Computed values

compound & case & functional & remark & log10 of the uptake rate on oxidised W over that on Si3N4 (150 °C) & log10 of the uptake rate on oxidised W over that on Si3N4 (250 °C) & log10 of the uptake rate on oxidised W over that on Si3N4 (350 °C) \\
\hline
amorphous WO3 with 4.1 OH per nm² (a model of tungsten's native oxide) versus amorphous Si3N4 with 4.3 NH2 and 4.3 NH per nm² & initial uptake of tris(acetylacetonato)ruthenium with no inhibitor, precursor at 10 Pa & transition-state theory on optB88-vdW//r2SCAN+rVV10 (no better than guessing on published processes) & r2SCAN+rVV10 missed its lab check on sticking probabilities; first steps on ideal surfaces, not a film's selectivity; one patch of a glass that a learned potential made; the slab has a lower form; this approach missed its lab check on selectivity; uptake on oxidised W may be too high & 10.5 & 9.8 & 8.7 \\